First-principles data

| compound | space group | case | method | surface energy γ [J m⁻²] |
|---|---|---|---|---|
| Sc3Al2N5 | C2/m | (100) surface, 4.4 Å film | PET-OMAD-S (machine-learned potential) | 3.25 |